Crystal	Symmetry	Method	DD-r2SCANH minimum direct gap minus fundamental gap [eV]
La2W2O9	P-1	DD-r2SCANH with spin-orbit coupling	0.00
Bi$_{2}$GeO$_{5}$	Cmc2$_{1}$	DD-r2SCANH with spin-orbit coupling	0.17